Calculated properties

- Li₅PO (P4/mmm): vdW-DF3-opt2 calculated smallest direct gap 1.263 eV
- ordered NiSe₁.₅S₀.₅ (C2/m), C2/m-ordered, unlike-pair fraction 42%: r²SCAN+D3(BJ) electronic DOS in a window of about ±0.4 eV centered on the Fermi energy 0.450 states/eV per atom